With r2SCAN, we obtain for intermetallic Mn2Pd2Au5 in Cc, no. 9 a states at the Fermi level of 0.25 per eV per atom.

Calculations on cerium titanium sulfide (Ce8TiS17) in C2/m, no. 12 with r2SCAN yield a net magnetic moment of 0.00 μB/atom.

Calculations on intermetallic Pt5Be4Zn in P4/mmm, no. 123 with r2SCAN yield a volume of 11.9 Å³/atom.

Calculations on lanthanum indate in P63cm, no. 185 with r2SCAN yield a hole mass (in the ab plane) of 6.8 m_e and a hole mass (along c) of 2.8 m_e.